compound & case & functional & remark & result \\
\hline
gaseous GaBr & name: gallium monobromide & ωB97M-V//ωB97X-D3(BJ) & - & weight of Br-centered 4p orbitals in the vertical-ionization hole orbital 49 %; weight of Ga-centered 4s orbitals in the vertical-ionization hole orbital 35 %; weight of Ga-centered 4p orbitals in the vertical-ionization hole orbital 13 %; r_rms of the orbital vacated on vertical ionisation 2.0 Å \\
gaseous SbH2(SiMe3) & name: dihydrido(trimethylsilyl)antimony & ωB97M-V//ωB97X-D3(BJ) & not checked against measurements; the ion is at best metastable & electron affinity (adiabatic) -0.51 eV; anion VDE 0.89 eV \\
Mo(NH)(PF₃)₃ on Mo/N-terminated β-Mo₂N(001) & - & r2SCAN+rVV10//rev-vdW-DF2 & the same calculation in rev-vdW-DF2 missed its lab check; some starts fell apart, so it may be short-lived & ΔE_f (vs. Mo(s), HF(g), PH₃(g), NH₃(g), H₂(g)) -9.05 eV \\
gas-phase reaction RuO4 + Si(OH)(NH2)3 → RuO3(OSi(NH2)3)(OH) & second reactant: a molecular model of a silanol on nitride; surface modeled: silicon nitride & transition-state theory with Eckart tunneling on PBE0-D3(BJ)//ωB97X-D3(BJ) & not checked against measurements & log10 of the bimolecular rate constant in cm³/(molecule·s) at 100 °C (high-pressure limit) -30.0; log10 of the bimolecular rate constant in cm³/(molecule·s) at 200 °C (high-pressure limit) -26.9; log10 of the bimolecular rate constant in cm³/(molecule·s) at 300 °C (high-pressure limit) -24.8; log10 of the bimolecular rate constant in cm³/(molecule·s) at 400 °C (high-pressure limit) -23.3 \\
β-Si₃N₄(0001) functionalized with NH₂ at 6.0/nm² and NH at 6.0/nm² & gain peak (mostly the scissor of NH2 bonded to Hf and Si; the higher in wavenumber of 2 such) in the infrared difference spectrum (after less before, reacting groups only, field normal to the surface, 20 cm-1 line width) of the step N-H* + Hf(OMe)4 → N-Hf(OMe)3* + MeOH, 1.5 nm² supercell & r2SCAN+rVV10 & not checked against measurements; the product may have lower forms & IR band strength gained per cell, quoted for a single line with the same peak height 18 km/mol \\
surface reaction SiH₄(ad) → SiH₃(ad) + H(ad) on the Si termination of tetragonal MoSi₂(112) in the presence of preadsorbed Si (16.9 atoms per nm²) & 1.24 nm² surface supercell & optB88-vdW//rev-vdW-DF2 & the same calculation in rev-vdW-DF2 missed its lab check on clean surfaces' barriers; the layer has a lower arrangement that the search missed; the surface itself rearranges; counts from the reactant's rearranged layer & transition-state energy referenced to the vapor-phase reactant 0.06 eV \\
hcp-Ru STGB (112̄3)[11̄00] with Co solute & A = 0.83 nm² per solute & DFT (r2SCAN) & this method missed its lab check & E_seg at the most favorable segregation site, relative to a substitutional site in bulk Ru (negative if bound) -0.38 eV \\
free pair of neutral bromine atoms & zero of energy at infinitely separated atoms, lowest electronic state obtained & scalar-relativistic CCSD(T) & not checked against measurements & E_int at R = 0.6 Å 1099.5 eV; E_int at R = 0.7 Å 614.9 eV; E_int at R = 0.8 Å 368.9 eV; E_int at R = 0.9 Å 234.6 eV; E_int at R = 1 Å 154.2 eV; E_int at R = 1.1 Å 102.2 eV \\
Ir(111), with a quarter layer of O in fcc hollows (2×2) & S atom (in F2S; bonded to 2 F, and to O and Ir of the surface) of reacted SF4 (split into F2OS (with O from the slab, on Ir) and 2 × F (on Ir)), coverage 0.98 per nm² & r2SCAN on r2SCAN+rVV10 geometries & other products may be lower & ground-state Bader charge of S 2.61 e; q_Bader(S) with the core hole (hole charge included) 1.98 e; change in adsorbate Bader electron population from the ground state to the core-hole state (overestimates electron transfer) 1.22 \\
fluorinated w-ZnO(101̄0) (11.9 F/nm²) & reaction Zn* + 2 F* + 2 NH3(g) → Zn vacancy + Zn(NH2)2(g) + 2 HF(g) at a top Zn atom (originally bonded to 4 F and 1 O), surface unit cell of 1.34 nm² & rev-vdW-DF2//r2SCAN+rVV10 & r2SCAN+rVV10 missed its lab check on which materials etch; the surface is metastable, as it has a lower form & ΔE_rxn per atom removed (overall reaction) 3.22 eV \\
bare monoclinic ZrO2(-111) & N atom (in C6H18N3Zr; bonded to 2 C and Zr, and to Zr of the surface; N-C 1.46 to 1.47 Å, N-Zr 2.24 Å, N-surface Zr 2.32 Å) of reacted Zr(NMe2)4 (split into C6H18N3Zr (on O and Zr) and C2H6N (on Zr)), coverage 0.75 per nm² & r2SCAN ΔSCF on r2SCAN+rVV10 geometries & its lab check passed, but had no case like this; other products may be lower & N 1s binding energy (referenced to the vacuum level of the adsorbate-free surface, calibrated to one measured line) 403.20 eV \\
the gas-phase reaction TaCl4(OPh) → TaCl4 + OPh & - & r2SCAN-D4//PBE0-D3(BJ) & not checked against measurements & bond dissociation enthalpy at 298 K 308.4 kJ mol⁻¹ \\
gaseous SiF2(NiPr2) & name: (diisopropylamido)difluorosilicon & ωB97X-D3(BJ) & - & stockholder (Hirshfeld) charge on Si 0.40 e; net charge on each F atom from Hirshfeld population analysis -0.20 e; Hirshfeld charge on the diisopropylamido ligand 0.00 e; Hirshfeld N_α − N_β for the Si atom 0.70; Hirshfeld spin on each F 0.07; Hirshfeld spin population on the diisopropylamido ligand 0.17 \\
reaction Mo(C6H6)* → Mo(cyclo[CCHCHCHCHCH])* + H* on Mo(111) & - & r2SCAN+rVV10//rev-vdW-DF2 & the same calculation in rev-vdW-DF2 missed its lab check & forward activation barrier from the adsorbed reactant 0.86 eV \\
OH-terminated a-WO₃ (4.1 OH/nm²) as a model for tungsten native oxide & reaction O-H* + HfCp2Me2 → O-Hf(C5H5)2Me* + CH4 (HfCp2Me2 = bis(cyclopentadienyl)dimethylhafnium), 1.46 nm² surface unit cell & rev-vdW-DF2//r2SCAN+rVV10 & r2SCAN+rVV10 missed its lab check on barriers; a lower path may exist; one patch of a glass that a learned potential made & reaction barrier from the adsorbed state 0.12 eV; E_TS relative to the separated reactants -0.71 eV \\
Al(C₂H₅) on Al/Ir-terminated IrAl(110) & - & rev-vdW-DF2 & this method missed its lab check & energy of formation from Al(s), CH₄(g) and H₂(g) -0.55 eV \\
gas-phase dissociative ionization e⁻ + SiMe3(CF3) → SiMe2(CF3)⁺ + CH3 + 2 e⁻ & - & PBE0-D3(BJ)//ωB97X-D3(BJ) & not checked against measurements & thermodynamic energy threshold E_thr at 0 K 11.13 eV \\
Si(100)-(2×1):Cl with one Cl per dimer atom & reaction Cl* + PH3 → PH2* + HCl, 1.18 nm² surface unit cell & rev-vdW-DF2//r2SCAN+rVV10 & not checked against measurements; the gaseous product is hardly bound there & reaction energy to the adsorbed products, relative to the separated reactants 0.70 eV \\
otherwise H-terminated 4H-SiC(0001̄) & reaction SiH2(g) → SiH2* (addition to dangling bonds; one Si atom bonds to the bare site) at a bare C atom, H on an adjacent C, 0.98 nm² surface cell & ωB97M-V//r2SCAN+rVV10 & not checked against measurements; a structure isn't fully relaxed & reaction energy with the separated reactants as the zero of energy, to the product -3.33 eV \\
bixbyite In₂O₃ & Ru interstitial defect (Ruᵢ) & DD-RSH-CAM + a hydrogenic model with r2SCAN's band mass & a lower state may be missing; less sure for a partly filled d or f shell; the host's gap may be too wide; this method missed its lab check & double donor level (2+/+) above E_v 3.58 eV; double donor level (2+/+) below E_c 0.10 eV; donor level (+/0) above E_v 3.65 eV; donor level (+/0) below E_c 0.03 eV \\
wurtzite GaN with Be on 18.8% of the cation sites and compensating vacancies on 6.25% of the N sites & stress-free, one quasi-random Ga39Be9N45 cell, single domain & r2SCAN+rVV10 & - & electronic (clamped-ion) part of the piezoelectric coefficient e33 -0.68 C/m2; internal-strain contribution to the piezoelectric constant e33 1.44 C/m2; clamped-ion elastic constant C33 427 GPa \\
a-Ga-Zn-O (cation ratio Ga:Zn = 5:1) & O atom (bonded to 2 Ga and 1 Zn; 3.12 Å from the defect) at interstitial H (charge -1; as H on metal; nearest metals Zn at 1.7 Å, Ga at 1.7 Å, Zn at 3.1 Å, Ga at 3.2 Å and Zn at 3.2 Å) & LAK on r2SCAN geometries & such values missed their lab check; a learned potential made the glass; usually not the lowest form at this charge; includes a lasting rearrangement of the glass & ¹⁷O NMR quadrupolar coupling parameter C_Q 5.36 MHz \\
single gas-phase pair of neutral Cl and Sb atoms & zero of energy at infinitely separated atoms, lowest electronic state obtained & scalar-relativistic ωB97M-V & not checked against measurements & E_int at R = 0.6 Å 933.2 eV; E_int at R = 0.7 Å 556.2 eV; E_int at R = 0.8 Å 341.3 eV; E_int at R = 0.9 Å 219.3 eV; E_int at R = 1 Å 146.0 eV; E_int at R = 1.1 Å 98.90 eV \\
the gas-phase dissociative ionization e⁻ + Mo(dmae)2 → Mo(dmae)⁺ + dmae + 2 e⁻ & dmae: 2-dimethylaminoethoxo & r2SCAN-D4//ωB97X-D3(BJ) & not checked against measurements; a ground state's spin is unsure & thermodynamic energy threshold E_thr at 0 K 10.02 eV \\